r2SCAN meta-GGA gives an N vacancy with added H near the interface of Si3N4 on Si(001) (0.3 Å into the amorphous Si3N4 from interface 1) (remark: one site in one model; the defect moves or rebonds away from this site; includes a wider rearrangement of the stack; its depth differs with its charge; not checked against measurements) a H dissociation energy to an interstitial site 4.3 Å into a-Si3N4, EF at the Si CBM (positive if bound) of -0.06 eV.
HSE06 ΔSCF on r2SCAN+rVV10 geometries predicts that a Cl atom (bonded to Si) of intact adsorbed SiCl4 on OH-terminated m-ZrO2(-111) (4.5 bridging OH nm⁻²) (adsorbate coverage of 0.75 per nm²) (remark: its lab check passed, but had no case like this; partly dissociated, with a bond stretched by over 18%; a bond of the surface opens) has a Cl 2p3/2 BE (vs. E_vac of the adsorbate-free surface, one-point calibration to experiment) of 203.25 eV.